Task: estimate the PBEsol result for ordered Si2.5Ge0.5N4 in Pm, monoclinic ([100] axis strained uniaxially by -1.5%).
Answer: maximum distance from N to its first-shell neighbors 1.840 Å and mean transverse strain ε_trans 0.437 %

Task: estimate the r²SCAN result for B3N2P in Imm2, orthorhombic ([100] axis strained uniaxially by +1.6%).
Answer: maximum distance from N to its first-shell neighbors 1.687 Å and mean transverse strain ε_trans -0.171 %

Task: estimate the PBEsol result for Sc4N3F3 in C2 (+1% uniaxial strain along [100]).
Answer: maximum distance from N to its first-shell neighbors 2.266 Å and mean transverse strain ε_trans -0.478 %

Task: estimate the PBE+D3(BJ) result for AlB7N8 in Cmm2, orthorhombic ([001] axis strained uniaxially by -1%).
Answer: maximum distance from N to its first-shell neighbors 1.496 Å and mean transverse strain ε_trans 0.158 %

Q: What does PBEsol give for SnMgGe2N4 in Cm (-1.2% biaxial strain in the (001) plane)?
A: The maximum distance from N to its first-shell neighbors is 2.054 Å and the out-of-plane strain ε⊥ for the (001) orientation is 0.789 %.

Q: What does r²SCAN give for ordered Ta0.5Nb0.5N in C2/m, monoclinic ([100] axis strained uniaxially by -2.4%)?
A: The maximum distance from N to its first-shell neighbors is 2.357 Å and the mean transverse strain ε_trans is 0.831 %.

Task: estimate the PBEsol result for AlBNAs in Pmm2 (at 8 GPa).
Answer: maximum distance from N to its first-shell neighbors 1.554 Å and volumetric strain -5.208 %

Q: What does r²SCAN give for ordered Sc0.8In0.2N in Immm, orthorhombic ((001)-plane biaxial strain: +3%)?
A: The maximum distance from N to its first-shell neighbors is 2.342 Å and the out-of-plane strain ε⊥ for the (001) orientation is -1.348 %.

Task: estimate the PBE result for ZrCr3N4 in Cmmm, orthorhombic (at p = 9 GPa).
Answer: maximum distance from N to its first-shell neighbors 2.198 Å and volumetric strain -3.625 %

Q: What does r²SCAN give for YSc4GaN6 in Cm (-0.5% biaxial strain in the (100) plane)?
A: The maximum distance from N to its first-shell neighbors is 2.562 Å and the out-of-plane strain ε⊥ for the (100) orientation is 0.246 %.

Task: estimate the PBEsol result for HfZrVN3 in Imm2, orthorhombic.
Answer: maximum distance from N to its first-shell neighbors 2.277 Å

Task: estimate the PBEsol result for B4N3P in Pmm2, orthorhombic.
Answer: maximum distance from N to its first-shell neighbors 1.648 Å